With DFT (r2SCAN), we obtain for LaFeZnAl2 (P4/mmm) a paramagnetic Curie–Weiss temperature of -439 K. Calculations on YPt2Cu (No. 123) with DFT (r2SCAN) yield an EFG V_zz (Pt) of 20.7 ×10²¹ V/m² and an EFG asymmetry (Pt) of 0.62. With DFT (r2SCAN), we obtain for Ca2NiAsN (No. 123) a visible light transmission (VLT) through a 10 nm film of 46 %. Calculations on Ta2CrB6 (P6/mmm) with r²SCAN + SOC yield an orbital moment per Cr atom (M ∥ c) of 0.019 μB and an orbital moment per Cr atom (M ∥ a) of -0.004 μB. Calculations on CrV2O6 (No. 2) with r²SCAN+U shifted to the HSE06 gap yield a calculated energy difference ΔE (absorption onset minus band gap) of 0.02 eV and a η_max of an ideal 0.5 μm thick solar cell (direct transitions only) of 10.6 %. With r²SCAN + SOC, we obtain for KTiS2 (No. 166) a MAE/V of -0.028 MJ/m³ and an E_MAE of -0.014 meV per magnetic atom. Calculations on Nb9Ni4Ge (No. 140) with DFT (r2SCAN) yield a lowest plasmon energy of 19.51 eV and a spectral width of the indefinite-permittivity range of 0.00 eV. Calculations on Ca-site Gd in SrCa2BiN (No. 123) (under the most favorable growth conditions for the defect) with r²SCAN+rVV10 with HSE06 band edges (remark: further charges may be stable) yield a formation energy E_f of the defect with charge +1 for a Fermi level at the top of the valence band of 0.10 eV and a formation energy E_f of the defect with charge 0 for a Fermi level at the top of the valence band of 0.92 eV. With r²SCAN + SOC, we obtain for Mn2MoAl (No. 123) an orbital moment per Mn atom (M ∥ c) of 0.013 μB, an orbital moment per Mo atom (M ∥ c) of 0.013 μB, an orbital moment per Al atom (M ∥ c) of -0.003 μB, an orbital moment per Mn atom (M ∥ a) of 0.012 μB, an orbital moment per Mo atom (M ∥ a) of 0.011 μB and an orbital moment per Al atom (M ∥ a) of -0.001 μB. With hybrid DFT (HSE06), we obtain for FeAl2Si2 (No. 12) a calculated E_g of 0.0 eV. With r²SCAN0, we obtain for 413 MAX phase AlTi4N3 a formation energy of -1.6 eV atom⁻¹. With r²SCAN + SOC, we obtain for NbCr2P (No. 63) a MAE/V of 0.033 MJ/m³ and an E_MAE of 0.0057 meV per magnetic atom.